DFT (PBEsol) run on GeSi4 (space group Imma) finished: modulus of rigidity (Hill average) = 59.67 GPa, E_VRH = 146.2 GPa, VRH Poisson's ratio = 0.226, hardness (Vickers, empirical estimate) = 9.010 GPa, longitudinal wave speed c_L in a polycrystal = 7.505 km s⁻¹ [lab value: Si0.8Ge0.2 (alloy, Fd-3m): Young's modulus 141 GPa (polycrystal, n-type, ball milled, spark plasma sintered, nanoindentation), Poisson's ratio 0.235 (polycrystal, n-type, ball milled and hot pressed), nanoindentation hardness 13.7 GPa (polycrystal, n-type, spark plasma sintered)]
PET-OMat-S (machine-learned potential) run on BaCa3Zn2 (space group P4mm) finished: modulus of rigidity (Hill average) = 13.72 GPa, E_VRH = 33.57 GPa, elastic stiffness constant C11 = 41.71 GPa, elastic stiffness constant C12 = 10.32 GPa, elastic stiffness constant C13 = 11.88 GPa, elastic stiffness constant C33 = 31.37 GPa
vdW-DF2 run on BaRaCaWO6 (space group F-43m) finished: modulus of rigidity (Hill average) = 61.89 GPa, E_VRH = 155.5 GPa, elastic stiffness constant C11 = 199.2 GPa, elastic stiffness constant C12 = 60.05 GPa, elastic stiffness constant C44 = 57.25 GPa
PET-OMAD-S (machine-learned potential) run on Ti6CuTe2 (space group P-62m) finished: modulus of rigidity (Hill average) = 58.14 GPa, E_VRH = 150.5 GPa, elastic stiffness constant C11 = 211.4 GPa, elastic stiffness constant C12 = 80.97 GPa, elastic stiffness constant C13 = 92.06 GPa, elastic stiffness constant C33 = 154.6 GPa
PET-OMAD-S (machine-learned potential) run on Li2PdH6 (space group Fm-3m) finished: modulus of rigidity (Hill average) = 16.66 GPa, E_VRH = 41.56 GPa, elastic stiffness constant C11 = 48.97 GPa, elastic stiffness constant C12 = 16.62 GPa, elastic stiffness constant C44 = 16.99 GPa, VRH Poisson's ratio = 0.247
PET-MAD-S 1.6 (machine-learned potential) run on Y3Zr3SbAs5 (space group Cm) finished: modulus of rigidity (Hill average) = 57.98 GPa, E_VRH = 143.4 GPa, highest Γ-point phonon frequency of the simulation cell = 236.9 cm⁻¹, mixing enthalpy with respect to R-3m YZrSb2 and R-3m YZrAs2 = 7.105 meV/atom, VRH Poisson's ratio = 0.237, longitudinal wave speed c_L in a polycrystal = 5.189 km s⁻¹
DFT (PBEsol) run on In2Ga2N3Sb (space group Amm2) finished: modulus of rigidity (Hill average) = 28.31 GPa, E_VRH = 75.58 GPa, VRH Poisson's ratio = 0.335, longitudinal wave speed c_L in a polycrystal = 4.210 km s⁻¹, transverse acoustic velocity v_T in polycrystalline form = 2.099 km s⁻¹, elastic Debye temperature θ_D = 271.6 K
MACE-MPA-0 (machine-learned potential) run on Zn8Sn3GeO16 (space group Cm) finished: modulus of rigidity (Hill average) = 44.71 GPa, E_VRH = 121.2 GPa, highest Γ-point phonon frequency of the simulation cell = 662.0 cm⁻¹, mixing enthalpy with respect to Imma Zn2GeO4 and Imma Zn2SnO4 = 1.265 meV/atom, VRH Poisson's ratio = 0.355, longitudinal wave speed c_L in a polycrystal = 5.749 km s⁻¹
MACE-MPA-0 (machine-learned potential) run on TiAl3-type TaPt3 finished: modulus of rigidity (Hill average) = 113.3 GPa, E_VRH = 301.6 GPa, elastic stiffness constant C11 = 408.7 GPa, elastic stiffness constant C12 = 253.6 GPa, elastic stiffness constant C13 = 235.2 GPa, elastic stiffness constant C33 = 410.8 GPa
DFT-LDA run on HfRuIrAl (space group F-43m) finished: modulus of rigidity (Hill average) = 124.8 GPa, E_VRH = 320.0 GPa, elastic stiffness constant C11 = 415.2 GPa, elastic stiffness constant C12 = 160.1 GPa, elastic stiffness constant C44 = 123.0 GPa, VRH Poisson's ratio = 0.282
PBE0 run on K2SeSO8 (space group P1) (remark: doubtful: it relaxed to a cell whose proportions differ from the given one's by over 8%) finished: modulus of rigidity (Hill average) = 8.82 GPa, E_VRH = 22.68 GPa, highest Γ-point phonon frequency of the simulation cell = 1307 cm⁻¹, mixing enthalpy with respect to P-1 KSO4 and P-1 KSeO4 = 1.745 meV/atom, VRH Poisson's ratio = 0.285, longitudinal wave speed c_L in a polycrystal = 3.408 km s⁻¹
PET-OMat-S (machine-learned potential) run on NaGeCl3 (space group R3c) finished: modulus of rigidity (Hill average) = 3.11 GPa, E_VRH = 7.16 GPa, elastic stiffness constant C11 = 8.15 GPa, elastic stiffness constant C12 = 2.85 GPa, elastic stiffness constant C13 = 0.68 GPa, elastic stiffness constant C33 = 6.75 GPa
EAM (force field) run on Ta3W4Mo (space group Pmm2) finished: modulus of rigidity (Hill average) = 104.3 GPa, E_VRH = 272.9 GPa, VRH Poisson's ratio = 0.308, longitudinal wave speed c_L in a polycrystal = 4.753 km s⁻¹, transverse acoustic velocity v_T in polycrystalline form = 2.502 km s⁻¹, elastic Debye temperature θ_D = 323.1 K
MACE-MPA-0 (machine-learned potential) run on Sr2Zn2Al (space group Immm) finished: modulus of rigidity (Hill average) = 19.93 GPa, E_VRH = 50.09 GPa, VRH Poisson's ratio = 0.257, longitudinal wave speed c_L in a polycrystal = 3.853 km s⁻¹, transverse acoustic velocity v_T in polycrystalline form = 2.204 km s⁻¹, elastic Debye temperature θ_D = 243.2 K
SevenNet-l3i5 (machine-learned potential) run on Cs3Ag2Br (space group P4/mmm) finished: modulus of rigidity (Hill average) = 4.68 GPa, E_VRH = 12.39 GPa, elastic stiffness constant C11 = 20.42 GPa, elastic stiffness constant C12 = 5.91 GPa, elastic stiffness constant C13 = 8.10 GPa, elastic stiffness constant C33 = 21.55 GPa
SevenNet-l3i5 (machine-learned potential) run on YNi2Zn3 (space group P6/mmm) finished: modulus of rigidity (Hill average) = 44.71 GPa, E_VRH = 119.7 GPa, elastic stiffness constant C11 = 165.7 GPa, elastic stiffness constant C12 = 88.23 GPa, elastic stiffness constant C13 = 102.5 GPa, elastic stiffness constant C33 = 205.8 GPa
DFT (PBEsol) run on Hg5SeTe4 (space group I-4) finished: modulus of rigidity (Hill average) = 14.20 GPa, E_VRH = 38.42 GPa, elastic stiffness constant C11 = 58.90 GPa, elastic stiffness constant C12 = 33.52 GPa, elastic stiffness constant C13 = 38.41 GPa, elastic stiffness constant C33 = 54.30 GPa
SevenNet-0 (machine-learned potential) run on Sr2B2S5 (space group P1) finished: modulus of rigidity (Hill average) = 9.29 GPa, E_VRH = 24.70 GPa, VRH Poisson's ratio = 0.329, longitudinal wave speed c_L in a polycrystal = 3.803 km s⁻¹, transverse acoustic velocity v_T in polycrystalline form = 1.920 km s⁻¹, elastic Debye temperature θ_D = 215.9 K
MACE-MPA-0 (machine-learned potential) run on CdZn2In2O6 (space group R3m) finished: modulus of rigidity (Hill average) = 37.49 GPa, E_VRH = 102.2 GPa, elastic stiffness constant C11 = 185.5 GPa, elastic stiffness constant C12 = 120.1 GPa, elastic stiffness constant C13 = 81.24 GPa, elastic stiffness constant C33 = 185.0 GPa
DFT (PBEsol) run on Ba2SrB2O6 (space group C2/m) finished: modulus of rigidity (Hill average) = 33.49 GPa, E_VRH = 88.38 GPa, VRH Poisson's ratio = 0.320, longitudinal wave speed c_L in a polycrystal = 5.004 km s⁻¹, transverse acoustic velocity v_T in polycrystalline form = 2.577 km s⁻¹
MACE-MPA-0 (machine-learned potential) run on MnFe2In3 (space group Cmmm) finished: modulus of rigidity (Hill average) = 38.88 GPa, E_VRH = 100.4 GPa, highest Γ-point phonon frequency of the simulation cell = 198.8 cm⁻¹, VRH Poisson's ratio = 0.291, longitudinal wave speed c_L in a polycrystal = 3.977 km s⁻¹, transverse acoustic velocity v_T in polycrystalline form = 2.158 km s⁻¹
PET-MAD-S 1.6 (machine-learned potential) run on HfTi5C3N3 (space group P4mm) finished: modulus of rigidity (Hill average) = 169.6 GPa, E_VRH = 414.8 GPa, elastic stiffness constant C11 = 458.5 GPa, elastic stiffness constant C12 = 178.6 GPa, elastic stiffness constant C13 = 105.5 GPa, elastic stiffness constant C33 = 550.7 GPa
PET-MAD-S 1.6 (machine-learned potential) run on Hg4S3Se (space group P3m1) finished: modulus of rigidity (Hill average) = 12.71 GPa, E_VRH = 35.23 GPa, elastic stiffness constant C11 = 69.29 GPa, elastic stiffness constant C12 = 45.64 GPa, elastic stiffness constant C13 = 38.39 GPa, elastic stiffness constant C33 = 81.11 GPa
PET-OMat-S (machine-learned potential) run on ScNiCoIn (space group F-43m) finished: modulus of rigidity (Hill average) = 55.09 GPa, E_VRH = 142.5 GPa, elastic stiffness constant C11 = 159.1 GPa, elastic stiffness constant C12 = 92.44 GPa, elastic stiffness constant C44 = 77.15 GPa, VRH Poisson's ratio = 0.293